DFT (PBEsol) gives ordered Rb0.5Cs0.5PbAs (space group C2/m) (remark: doubtful: it relaxed to a cell whose proportions differ from the given one's by over 8%) an average volume per atom of 35 Å^3/atom.